Simulation summary

| Formula | Case | Method | Remark | Passivation energy with respect to molecular H2 for EF at midgap of amorphous InGaZnO4 (exothermic < 0) [eV] |
|---|---|---|---|---|
| V_O + H near the interface of a-SiO2 on a-InGaZnO4 | 1.3 Å into the amorphous InGaZnO4 from interface 1 | r2SCAN | one site in one model; a lower structure may be missing; the passivant doesn't stay bonded at the defect; includes a wider rearrangement of the stack; not checked against measurements | -1.59 |